- adsorbed W monomer on compressively strained Pt(111) (1.5%, biaxial): PBEsol (remark: not checked against measurements) hopping barrier along the easiest diffusion direction 0.267 eV, barrier for replacement of a surface-layer atom by the adatom (exchange process) 1.190 eV